At the HSE06 hybrid DFT level, the (N(O)–Y(Zr)) defect complex in zircon-type ZrSiO4 (global-minimum configuration found for each charge state) (remark: the pair may not be bound; the supercell may bias an open shell's anisotropy; not checked against measurements) shows a transition level above the valence band top at a hydrostatic volume change of -1.5% (0/-1) of 1.996 eV, a transition level above the valence band top at a hydrostatic volume change of +1.5% (0/-1) of 1.987 eV, a transition level above the valence band top at -2% biaxial strain in the (001) plane (0/-1) of 1.992 eV, a transition level above the valence band top at +2% biaxial strain in the (001) plane (0/-1) of 1.982 eV, a transition level above the valence band top at -1% strain under uniaxial stress along [100] in the most favourable orientation (0/-1) of 2.004 eV and a transition level above the valence band top at +1% strain under uniaxial stress along [100] in the most favourable orientation (0/-1) of 2.005 eV. According to HSE06 hybrid DFT, the (As(N)–Ga(i)) defect complex in gallium nitride (global-minimum configuration found for each charge state) (remark: not checked against measurements) has a transition level above the valence band top at a hydrostatic volume change of -1.5% (+3/+1) of 2.080 eV, a transition level above the valence band top at a hydrostatic volume change of +1.5% (+3/+1) of 1.958 eV, a transition level above the valence band top at -2% biaxial strain in the (001) plane (+3/+1) of 2.125 eV, a transition level above the valence band top at +2% biaxial strain in the (001) plane (+3/+1) of 1.774 eV, a transition level above the valence band top at -1% strain under uniaxial stress along [100] in the most favourable orientation (+3/+1) of 1.955 eV and a transition level above the valence band top at +1% strain under uniaxial stress along [100] in the most favourable orientation (+3/+1) of 1.942 eV.